Simulation summary

Ge₄SeTe₃ (No. 8) by hybrid DFT (HSE06) → enthalpy of formation -0.09 eV per atom
In2GaB2N5 (R3m) by PET-OMat-S (machine-learned potential) → enthalpy of formation 0.02 eV per atom
VPtGe (No. 11) by DFT (LDA) (remark: doubtful: it includes the strain energy of another functional's geometry) → enthalpy of formation -0.44 eV per atom
SbGaO3 (Cm) by hybrid DFT (HSE06) → enthalpy of formation -1.57 eV per atom